Computed values

compound  space group  functional  relative change in cell parameter a (%) for a relative volume change of 1%  Δb/b (%) per 1% ΔV/V  Δc/c (%) per 1% ΔV/V
orthorhombic strontium zinc molybdenum nitride (Sr₂ZnMoN₄)  #59  DFT (r2SCAN)  0.37  0.35  0.28